{"compound": "Hf2VGa2", "space_group": "P4/mbm, tetragonal", "method": "r²SCAN", "N(EF) [per eV per atom]": 0.31}
{"compound": "La5Ni", "space_group": "Cmcm, orthorhombic", "method": "r²SCAN", "N(EF) [per eV per atom]": 0.93}